First-principles data

| compound | space group | case | theory | remark | result |
|---|---|---|---|---|---|
| one P-for-Al substitution 2.9 Å deep in NiAl(100) with Al termination | - | - | rev-vdW-DF2 | - | height of P relative to the top atomic plane of the clean surface -2.89 angstrom; deviation of the phosphorus atom from the regular lattice position 0.04 angstrom; shortest d(P–Ni) 2.35 angstrom; q_Bader(P) -0.40 e; maximum host-atom displacement 0.21 angstrom |
| Si-doped monoclinic HfO2 (P21/c) with 6.25% of cation sites substituted | - | lattice-matched to the polar phase's (111) plane under -1% biaxial strain, own minimum-energy orientation, cation disorder from a single Hf30Si2O64 SQS | DFT (LDA) | not checked against measurements; the monoclinic phase is strongly distorted | pseudocubic short-axis length 4.962 angstrom; intermediate edge length of the pseudocubic cell 5.095 angstrom; largest of the three pseudocubic cell lengths 5.310 angstrom |
| clean p(2×2)-reconstructed Ge(100) surface with asymmetric (buckled) dimers after uptake of 18.8 O atoms/nm² | - | 1.28 nm² supercell | r2SCAN+rVV10 | a rebuilt layer, which a real surface needn't reach | mean net Bader charge before modification, lifted surface Ge atoms bonded to 2 added O atoms -0.06 e; mean Bader charge after the modification, lifted surface Ge bonded to 2 O of the added atoms 1.40 e |
| C | Fd-3m | (100) surface, 19.6 Å slab, relaxed in the 1×1 cell, cut between atomic planes 0.89 Å apart, for the C atom 1.70 Å below the outermost atom | DFT (r2SCAN) | - | outward relaxation relative to the bulk-terminated position -0.01 angstrom; in-plane shift Δr∥ from the bulk lattice site 0.00 angstrom; q_Bader 0.01 e; nearest-neighbor C-C distance 1.535 angstrom; atomic magnetic moment 0.02 Bohr magnetons |
| the V adatom on Al/V-terminated D022 Al3V(112) | - | ideal cut | RPBE | the same calculation in r2SCAN missed its lab check on pure metals' adatoms; its lowest form is V on Al's site plus Al adatom; uses lower magnetic states in which it wasn't relaxed; this ideal face wouldn't be stable in equilibrium | TS energy across [11-1] relative to the unreconstructed defect 1.67 eV |
| Bi3Se4 | R-3m | r2SCAN structure | PBEsol + Boltzmann transport with a constant mean free path | not checked against measurements; without dispersion, so weakly bound layers or chains may lie too far apart | three-axis average of the transverse orbital MR at a field-mean free path product of 100 T nm 2.4 %; three-axis average of the transverse orbital MR at a field-mean free path product of 1000 T nm 53 %; longitudinal orbital MR (three-axis average, field × mean free path = 100 T nm) 1.6 %; longitudinal orbital MR (three-axis average, field × mean free path = 1000 T nm) 33 % |
| O vacancy near the interface of orthorhombic Hf0.5Zr0.5O2(100) on amorphous Al2O3 | - | 0.7 Å into the amorphous Al2O3 from interface 1, total charge +1, reaction: H in the O vacancy → the vacancy + H on a nearby anion | HSE06 + transition-state theory with a kT/h prefactor | one path at one site in one model; not checked against measurements | log10(k_forward [s⁻¹]), ZPE included, at 125 °C -31.0; log10(k_forward [s⁻¹]), ZPE included, at 400 °C -12.8; decadic logarithm of the ZPVE-corrected rate constant of the reverse reaction in s⁻¹ at 125 °C 9.8; decadic logarithm of the ZPVE-corrected rate constant of the reverse reaction in s⁻¹ at 400 °C 11.3 |
| C substitution for Si at the (101) TB of C54 TiSi2 | - | solute on the silicon site, offset 1.2 Å from the boundary plane, 0.80 nm² of GB area per solute, lattice constants a < b < c | DFT (r2SCAN) | not checked against measurements | ΔE_seg from a substitutional site in bulk TiSi2 (negative = attractive) -0.42 eV |
| clean CoSi2(111) surface with Si–Co–Si trilayer termination | - | surface Co atom (bonded to 7 Si, and to C of the adsorbate; 0.5 Å below the adsorbate-free surface's top heavy atom) beside reacted HCOOH (split into OH (on Si) and CHO (on Co and Si)), surface concentration Γ = 0.91 nm⁻² | PBEsol ΔSCF on r2SCAN+rVV10 geometries | its lab check passed, but had no case like this; its calibration, in a metal, may not carry over; other products may be lower | Co 2p3/2 core-electron binding energy (CEBE) from EF on a scale anchored to one measured line 778.98 eV |
| clean Pt(111) | - | reaction MoCl5 → MoCl4* + Cl* at a full inhibitor layer of bis(dimethylamino)dimethylsilane (bound by SiMe2(NMe2)2 → SiC6H17N2* + ½ H2; 1.2 per nm²), less one molecule per cell,, 1.67 nm² periodic slab, gas held at 10 Pa | transition-state theory on optB88-vdW//r2SCAN+rVV10 | not checked against measurements; its electronic state is in doubt; with estimated vibrations | Arrhenius activation energy referenced to the adsorbed state at 400 °C 0.25 eV; lg(k/s⁻¹) for the reaction starting from the adsorbed state, 400 °C 11.3; log10(r_fwd / s⁻¹) per site at 400 °C, reverse reaction neglected 4.1 |
| Cu2O(100) with bridging OH at an areal density of 5.6/nm², standing in for copper's native oxide | - | reaction O-H* + Hf(MeCp)2Me(OMe) → O-Hf(MeCp)2(OMe)* + CH4 (Hf(MeCp)2Me(OMe) = methoxo(methyl)bis(methylcyclopentadienyl)hafnium), surface cell area 1.43 nm² | rev-vdW-DF2//r2SCAN+rVV10 | not checked against measurements | reaction energy to the adsorbed products, relative to the separated reactants -2.24 eV; energy of the separated products relative to the separated reactants -2.04 eV; energy of desorption of the volatile product 0.19 eV |
| niobium | - | Zn–vacancy pair moving on the Nb sublattice, path: the lowest for long-range travel | DFT-PBEsol | this method makes the host too soft in shear; an unconfirmed saddle; this method missed its lab check | migration energy Em at ΔV/V0 = -1.5% (hydrostatic) 0.670 eV; migration energy Em at ΔV/V0 = +1.5% (hydrostatic) 0.601 eV; migration energy at -2% biaxial strain in the (110) plane for the most favorable orientation 0.611 eV; migration energy at +2% biaxial strain in the (110) plane for the most favorable orientation 0.597 eV; diffusion barrier for the most favourable orientation under uniaxial [100] loading, strain -1% 0.649 eV; diffusion barrier for the most favourable orientation under uniaxial [100] loading, strain +1% 0.646 eV |